First-principles data

Task: estimate the RPBE+D4 result for O at the coincidence interface of Cu(111) with two sheets of 2H-MoS2 (one solute per 1.04 nm² of interface, lattice-matched at 19:12 surface cells with a 6.6° twist, mismatch strain of -0.2% and -0.2% taken up by MoS2) (remark: the same calculation in r2SCAN missed its lab check; an idealized interface, with no sites tried inside the MoS2; includes a transfer of charge that parted faces wouldn't have).
Answer: Rice-Wang change in the work of separation per solute atom (negative if embrittling) (solute on the MoS2 fracture surface) -0.22 eV

Task: estimate the r2SCAN result for tantalum solute at the Σ7 CSL symmetric tilt boundary (321)[-111] in fcc copper (solute coverage of one atom per 0.96 nm²) (remark: only its sign was checked against measurements).
Answer: Rice-Wang change in the work of separation per solute atom (negative if embrittling) (solute left where the cleavage finds it) 1.12 eV and change in the work of separation per area (solute left where the cleavage finds it) 0.19 J/m²

Q: What does PBEsol give for Ti at the coincidence interface of Cu(111) with Ta-terminated rock-salt TaN(111) (one solute atom per 0.72 nm², matched at 13:9 surface cells, rotated by 13.9°, TaN strained by -2.3% and -2.3%) (remark: the same calculation in r2SCAN missed its lab check; an idealized interface, with no sites tried inside the TaN; the partner has distorted; the conductor would break within itself first)?
A: The Rice-Wang change in the work of separation per solute atom (negative if embrittling) (solute on the Cu fracture surface) is 0.19 eV.

Task: estimate the PBEsol result for Sn at the coincidence interface of Mo(110) with Si-terminated 3C-SiC(111) (one solute atom per 0.84 nm², matched at 6:5 surface cells, rotated by 19.5°, SiC strained by 2.3% and 0.2%) (remark: the same calculation in r2SCAN missed its lab check; an idealized interface, with no sites tried inside the SiC; includes a transfer of charge that parted faces wouldn't have).
Answer: Rice-Wang change in the work of separation per solute atom (negative if embrittling) (solute on the SiC fracture surface) -2.15 eV

Q: What does PBEsol give for Mn-for-Al substitution at the Σ5 (210)[001] symmetric tilt grain boundary in NiAl of CsCl type (solute coverage of one atom per 0.73 nm²) (remark: not checked against measurements)?
A: The Rice-Wang change in the work of separation per solute atom (negative if embrittling) (solute at its most stable site on either fracture surface) is 0.29 eV.

Task: estimate the RPBE result for titanium at the coincidence-lattice interface of rhodium (111) with the nitrogen-terminated (0001) face of WC-type TaN (one solute per 1.00 nm² of interface, lattice-matched at 16:13 surface cells with a 13.9° twist, mismatch strain of 1.5% and 1.5% taken up by TaN) (remark: the same calculation in r2SCAN missed its lab check; an idealized interface, with no sites tried inside the TaN; the fracture surfaces are metastable).
Answer: Rice-Wang change in the work of separation per solute atom (negative if embrittling) (solute on the TaN fracture surface) 0.01 eV

Q: What does r2SCAN give for Sn at the coincidence interface of Ru(0001) with bcc Ta(110) (area per solute 0.76 nm², surface cell ratio 6:5, relative rotation 19.5°, residual Ta strain 0.2% / -1.8%) (remark: this method missed its lab check; an idealized interface, with no sites tried inside the Ta; the conductor would break within itself first)?
A: The Rice-Wang change in the work of separation per solute atom (negative if embrittling) (solute on the Ru fracture surface) is -2.08 eV and the change in the work of separation per area (solute on the Ru fracture surface) is -0.44 J/m².

Task: estimate the RPBE result for interstitial N at the (114)[1-10] symmetric tilt grain boundary in C11b MoSi2 (solute coverage of one atom per 0.81 nm²) (remark: not checked against measurements; the fracture surfaces are metastable).
Answer: Rice-Wang change in the work of separation per solute atom (negative if embrittling) (solute left where the cleavage finds it) -1.69 eV

Task: estimate the PBEsol result for Nb at the Σ5 symmetric tilt grain boundary on the (210) plane with [001] tilt axis in fcc Ir (solute coverage of one atom per 0.83 nm²) (remark: only its sign in r2SCAN was checked against measurements; the fracture surfaces are metastable).
Answer: Rice-Wang change in the work of separation per solute atom (negative if embrittling) (solute at its most stable site on either fracture surface) -0.02 eV

Task: estimate the PBEsol result for Mg-for-Al substitution at the Σ5 (310)[001] symmetric tilt grain boundary in RhAl of CsCl type (solute coverage of one atom per 0.84 nm²) (remark: not checked against measurements).
Answer: Rice-Wang change in the work of separation per solute atom (negative if embrittling) (solute left where the cleavage finds it) 0.04 eV

Q: What does PBEsol give for interstitial C at the Σ9 (221)[1-10] symmetric tilt grain boundary in CsCl-type RuAl (one solute atom per 0.80 nm²) (remark: not checked against measurements; the fracture surfaces are metastable)?
A: The Rice-Wang change in the work of separation per solute atom (negative if embrittling) (solute at its most stable site on either fracture surface) is -0.55 eV.

Q: What does RPBE give for Pt at the Σ3 (112)[1-10] symmetric tilt grain boundary in fcc Rh (one solute atom per 0.71 nm²) (remark: only its sign in r2SCAN was checked against measurements)?
A: The Rice-Wang change in the work of separation per solute atom (negative if embrittling) (solute at its most stable site on either fracture surface) is -0.27 eV.

Q: What does r2SCAN give for Co substituting for Si at the (101) twin boundary in MnP-type NiSi (one solute atom per 1.01 nm²) (remark: not checked against measurements; the fracture surfaces are metastable)?
A: The Rice-Wang change in the work of separation per solute atom (negative if embrittling) (solute left where the cleavage finds it) is -0.25 eV, the change in the work of separation per area (solute left where the cleavage finds it) is -0.04 J/m² and the free-surface segregation energy from a substitutional site in bulk NiSi (negative if bound) (solute left where the cleavage finds it) is -0.32 eV.

Q: What does r2SCAN give for Mn substituting for Ir at the coincidence interface of IrAl(110) with Ta-terminated WC-type TaN(0001) (one solute per 1.14 nm² of interface, lattice-matched at 9:16 surface cells with a 5.9° twist, mismatch strain of -0.4% and -4.2% taken up by TaN) (remark: this method missed its lab check; an idealized interface, with no sites tried inside the TaN; the host has moments that may be an artifact; the conductor would break within itself first)?
A: The Rice-Wang change in the work of separation per solute atom (negative if embrittling) (solute on the TaN fracture surface) is 0.21 eV and the change in the work of separation per area (solute on the TaN fracture surface) is 0.03 J/m².

Q: What does r2SCAN give for Zn at the coincidence-site interface joining Rh(111) to TiN(001) (one solute per 1.00 nm² of interface, lattice-matched at 16:11 surface cells with a 4.3° twist, mismatch strain of 2.4% and -0.8% taken up by TiN) (remark: this method missed its lab check; an idealized interface, with no sites tried inside the TiN; the host has moments that may be an artifact)?
A: The Rice-Wang change in the work of separation per solute atom (negative if embrittling) (solute on the TiN fracture surface) is 2.02 eV and the change in the work of separation per area (solute on the TiN fracture surface) is 0.32 J/m².

Task: estimate the PBEsol result for Se at the coincidence interface of Cu(111) with bcc Ta(110) (area per solute 0.78 nm², surface cell ratio 14:10, relative rotation 10.2°, residual Ta strain 3.1% / -2.7%) (remark: the same calculation in r2SCAN missed its lab check; an idealized interface, with no sites tried inside the Ta; the conductor would break within itself first).
Answer: Rice-Wang change in the work of separation per solute atom (negative if embrittling) (solute on the Ta fracture surface) -3.17 eV